Calculated properties

formula; symmetry; case; method; remark; specific surface energy [J m⁻²]
CrPdAs; P-62m; (10-10) surface, 11.2 Å film; PBEsol; -; 1.26
orthorhombic BaMg2Ga6 intermetallic; Immm; (100)-oriented surface, 4.3-Å-thick slab; HSE06; doubtful: it includes the strain energy of another functional's geometry; 0.67
rhombohedral Ti7Co6 intermetallic; R-3m; (10-11)-oriented surface, 8.3-Å-thick slab; PBEsol; -; 2.82
cubic ScPdCuSn intermetallic; F-43m; (110)-oriented surface, 9.1-Å-thick slab; HSE06; doubtful: it includes the strain energy of another functional's geometry; 1.30